Within optB88-vdW on rev-vdW-DF2 geometries, an ordered monolayer of the thiol C10H5F17S (R-SH → RS* + ½ H2, R = 1H,1H,2H,2H-perfluorodecyl) on (111) face of bare copper (packing density 3.04 molecules/nm², 1 per supercell) (remark: this kind of calculation missed its lab check; without the metal adatoms that real thiolates bind; such changes were mostly too negative; noisy by about 0.05 eV) is found to have a work function shift relative to the uncoated surface of 0.12 eV.
Within rev-vdW-DF2, an ordered monolayer of the phosphonic acid C2H7O3P (R-PO(OH)2 → RPO3H* + ½ H2, R = ethyl) on (110) face of bare tungsten (packing density 3.54 molecules/nm², 1 per supercell) (remark: this kind of calculation missed its lab check; such changes were mostly too negative) is found to have a work function shift relative to the uncoated surface of -2.09 eV.
An ordered monolayer of the carboxylic acid C12H24O3 (R-COOH → RCOO* + H*, R = 11-hydroxyundecyl, H* on a surface anion) on bare monoclinic HfO2(-111) substrate (packing density 2.29 molecules/nm², 1 per supercell) was studied in rev-vdW-DF2 (remark: this kind of calculation missed its lab check; such changes were mostly too negative), where its coating-induced vacuum level shift without band bending equals -2.05 eV.
An ordered monolayer of the alcohol C4H10O (R-OH → RO* + H*, R = butyl, H* on a surface anion) on clean alpha-Al2O3 (0001) (packing density 2.56 molecules/nm², 1 per supercell) was studied in BEEF-vdW on rev-vdW-DF2 geometries (remark: this kind of calculation missed its lab check; such changes were mostly too negative), where its coating-induced vacuum level shift without band bending equals -0.47 eV.
An ordered monolayer of the carboxylic acid C11H5F17O2 (R-COOH → RCOO* + H*, R = 1H,1H,2H,2H-perfluorodecyl, H* on a surface anion) on bare (111)-oriented Cu2O surface (packing density 1.61 molecules/nm², 1 per supercell) was studied in rev-vdW-DF2 (remark: this kind of calculation missed its lab check; such changes were mostly too negative; a non-stoichiometric surface may be more stable; protons moved, so the layer isn't quite the equation's product; includes a rearrangement of the surface; the reference surface relaxed to a lower form), where its coating-induced vacuum level shift without band bending equals -0.28 eV.